Calculated properties

We ran HSE06 on a beryllium-for-boron substitution complexed with a beryllium-for-boron substitution (Be_B–Be_B) in h-boron nitride (at the measured lattice, charge -1, spin 1/2, about C2 symmetry, nucleus: B with 3 N at 1.41 to 1.47 Å, 2.86 Å from the atom with the most spin, mean of 2 alike) (remark: in a test radical the isotropic part was over 25% off the all-electron value) and found that its ¹¹B Fermi contact term A_iso is -2.99 MHz and its ¹¹B anisotropic hyperfine constant b (A∥ = a + 2b) is 0.57 MHz.